* RbB2NbO6 (Pmn2_1, orthorhombic): HSE06 computed maximum bandgap in the neighbourhood of the Fermi energy 4.821 eV, computed HOMO-LUMO gap 4.821 eV
* MnFe4CoNi2 (P2/m, monoclinic), neutral Mn antisite on the Co site (Mn_{Co}), 32-atom cell: r2SCAN electronic density of states near the Fermi level (within about 0.4 eV) 0.852 states/eV per atom, DOS spin polarization near E_F -49.95 %, total magnetization of the cell 68.77 μB, largest single-site spin moment (m_max) 3.209 μB
* TiPtAuCu (I-4m2, tetragonal), neutral missing Au atom (v_{Au}), 32-atom cell, from the pure elements: HSE06 (remark: doubtful: it includes the strain energy of another functional's geometry) energy of formation 1.71 eV
* Ge3Se4(010) surface (C2/m, monoclinic), 3.7 Å film: r2SCAN mean distance to the closest neighbouring atom 2.470 Å, film thickness measured between the outermost atomic centers 2.939 Å, shortest interatomic distance 2.444 Å
* TiMo6 (Fmmm, orthorhombic): PBEsol electronic density of states near the Fermi level (within about 0.2 eV) 0.707 states/eV per atom, polycrystalline shear modulus in the Voigt-Reuss-Hill approximation 105.0 GPa, Young's modulus E in the Hill approximation 276.3 GPa, Poisson's ratio (Hill) 0.316, v_L (polycrystal) 6.360 km/s, polycrystalline shear wave velocity 3.300 km/s
* Sr2BaBN3 (P4/mmm, tetragonal): r2SCAN median energy of optical transitions 5.685 eV
* Cr6GaAs (Pm-3, cubic): TM electronic density of states near the Fermi level (within about 0.4 eV) 0.749 states/eV per atom
* Ni3Al2(100) surface (Fdd2, orthorhombic), 8.4 Å film: r2SCAN electronic density of states near the Fermi level (within about 0.2 eV) 0.646 states/eV per atom
* Al2SiO5 (Cmcm, orthorhombic): HSE06 electron band mass 0.41 m_e
* TiTaRuCo (Pmmm, orthorhombic), Ta-site W (W_{Ta}), 1 in 8: r2SCAN substitution energy 1.07 eV
* Sc5GeS4 (I4/m), (100) surface, 8.2 Å film: PBEsol specific surface energy 1.00 J/m2
* HfSn3O8 (Cm, monoclinic), Sn-site In (In_{Sn}) (site 1 of 3), 1 in 9: r²SCAN+D3(BJ) substitution energy 2.40 eV